Task: estimate the PBEsol result for titanium tin oxide (Ti6Sn2O) in Fm-3m, no. 225.
Answer: density of states within about 0.4 eV of the Fermi level 1.110 states/eV per atom